First-principles data

[hybrid DFT (HSE06)] Mg2Co3CuO8 [R3m]: theoretical width of the largest electronic gap close to EF = 2.006 eV, theoretical energy gap between occupied and unoccupied states = 1.151 eV, largest single-site spin moment (m_max) = 0.861 μ_B